DFT results

crystal & space group & case & functional & remark & result \\
\hline
(001) SrPd2Sb surface & Pnma & 9.5 Å thick & r²SCAN & - & E_vac − E_F 3.5 eV \\
CoNi2 & - & thin film exposing the (0001) face, approximately 12 Å thick, {111} in cubic notation & DFT-LDA & - & E_vac − E_F 5.3 eV \\
HfGe4SiN8 & R3m & O incorporated on the N sublattice (next to 1 Si), 1/32 substitution & vdW-DF2 & - & theoretical largest gap near E_F 1.368 eV; theoretical gap between the highest occupied and lowest unoccupied levels 0.000 eV \\
Zr3TaSi2 & Fmm2 & (110) surface, 4.5 Å film & GGA-PBEsol & - & theoretical bandgap energy 0.0 eV \\
(001) MgS2 surface & Pa-3 & 15.2 Å thick & DFT-LDA & - & conduction band minimum below the vacuum level 3.5 eV \\
Pu2O3 (diplutonium trioxide) & P-3m1 & neutral missing O atom (4-fold site), 30-site supercell, μ_O at the O-rich limit & SevenNet-l3i5 (machine-learned potential) & - & formation energy 4.7 eV \\
(001) PtNiZn3 surface & C2/c & 4.3 Å thick & GGA-PBEsol & - & E_vac − E_F 4.7 eV \\
Pd2Sn & Pnma & (010) surface, 8.7 Å film & r²SCAN-L & - & E_vac − E_F 4.6 eV \\
(010) Ge9C surface & Cm & 5.8 Å thick & HSE03 & - & E_vac − E_F 4.9 eV \\
RuAl2 & Fddd & Bi incorporated on the Al sublattice, 1/16 substitution & r²SCAN & - & ΔE_sub 4.4 eV \\
(001) Sc2SiSe surface & Cmcm & 5.6 Å thick & HSE & doubtful: it includes the strain energy of another functional's geometry & surface energy per unit area 1.3 J/m^2 \\
In2Te5 & C2/m & sheet, 4 layers & r²SCAN+D3(BJ) & - & theoretical E_g (direct) 1.335 eV \\
ordered Cd0.75Zn0.25S & Pm & neutral missing Cd atom (site 2 of 6), 32 atoms per supercell, pure elements as reference & r²SCAN+D4 & doubtful: it includes the strain energy of another functional's geometry & formation energy 4.5 eV \\
Nb2ReWSe8 & Cm & - & rVV10 & - & Voigt–Reuss–Hill shear modulus 29.56 GPa; isotropic Young's modulus in the Voigt–Reuss–Hill (VRH) scheme 74.11 GPa; highest zone-center phonon frequency of the computed cell 293.1 cm⁻¹; excess enthalpy over a mechanical mixture of Pm NbReSe4 and Pm NbWSe4 -4.207 meV atom⁻¹; Poisson's ratio ν_H in the Hill approximation 0.254 \\
Pt4CuAg3Bi8 & P-3m1 & - & optB88-vdW & doubtful: it includes the strain energy of another functional's geometry & formation energy per atom 0.0 eV/atom \\
ordered In0.25Ga0.75Se0.75S0.25 & Pm & - & rVV10 & - & frequency of the lowest Γ-point optical mode (negative values denote imaginary frequencies) 18.94 cm⁻¹ \\
Mo2Ru3Si3Ge2 & P2/m & neutral missing Mo atom, 30 atoms per supercell, pure elements as reference & PET-OMat-S (machine-learned potential) & - & formation energy 0.9 eV \\
ordered Sr0.5Ca0.5InAlTe2.5Se1.5 & P1 & - & DFT-LDA & doubtful: it includes the strain energy of another functional's geometry & formation energy per atom -0.9 eV/atom \\
Sr2LuBiO6 & P21/c & - & MACE-MPA-0 (machine-learned potential) & - & formation energy per atom -2.6 eV/atom \\
BaS2 (barium disulfide) & C2/c & (010) slab, 4.7 Å thick & GGA-PBEsol & - & surface energy per unit area 0.5 J/m^2 \\
ordered MoSe1.6Te0.4 & - & neutral missing Te atom (site 2 of 2) in a sheet, 30 atoms per supercell, pure elements as reference & GGA-PBEsol & - & formation energy 2.2 eV \\
ScAuSnS2Se & Cmcm & - & r²SCAN & - & theoretical bandgap energy 0.5 eV \\
Ni6ZnGa8 & R-3 & - & MACE-MPA-0 (machine-learned potential) & - & frequency of the lowest Γ-point optical mode (negative values denote imaginary frequencies) 74.29 cm⁻¹ \\
ordered AgGa0.5Al0.5Se2 & I-4 & neutral Ag-on-Al antisite, 32-atom simulation cell & DFT-LDA & - & theoretical largest gap near E_F 0.578 eV; theoretical gap between the highest occupied and lowest unoccupied levels 0.000 eV \\
Ga5NPAs3 & Cm & neutral Ga vacancy (site 2 of 5), 30-atom cell, from the pure elements & HSE & doubtful: it includes the strain energy of another functional's geometry & formation energy 4.2 eV \\
(010) BaCaZn surface & C2/m & 4.4 Å thick & r²SCAN+SOC & - & theoretical bandgap energy 0.0 eV \\
SrLaCo & Cmcm & - & r²SCAN & - & DOS within ~0.2 eV of E_F 1.065 states/eV per atom \\
ordered Zr0.5Ti0.5Fe & P4/mmm & - & r²SCAN & - & lattice parameter a 3.048 angstrom; c-axis length 6.118 angstrom; D_calc 7.325 g/cc; mean nearest-neighbor separation 2.615 angstrom; minimum nearest-neighbour distance 2.586 angstrom \\
Co2AlSi & Fm-3m & - & BEEF-vdW & doubtful: it includes the strain energy of another functional's geometry & formation energy per atom -0.5 eV/atom \\
Ta4W4Mo3 & C2/m & (110) surface, 8.9 Å film & GGA-PBEsol & - & DOS within ~0.2 eV of E_F 0.781 states/eV per atom \\
monoclinic iron(III) arsenate & - & Co incorporated on the Fe sublattice, 1/8 substitution & r²SCAN & not the ground state & total spin magnetic moment of the cell 39 μB; maximum local spin moment 3.972 μB \\
MnP4 & Cc & Sn substituting for P (site 8 of 8), 1 in 32 & r²SCAN & doubtful & lattice parameter a 5.137 angstrom; cell length b 10.57 angstrom; c-axis length 10.99 angstrom; average of the 4 shortest interatomic distances from the doping site 2.436 angstrom; atomic volume change ΔΩ/Ω_0 2.621 % \\